Simulation summary

Calculations on Ce1 Cr1 O6 Os1 [Pna2_1] with r2SCAN+U yield a formation energy of -2.4 eV per atom.